Task: estimate the LDA result for Sc2BiSbO8 [Immm].
Answer: energy of mixing from ScBiO4 and ScSbO4 in the Cmmm structure 1.623 meV/atom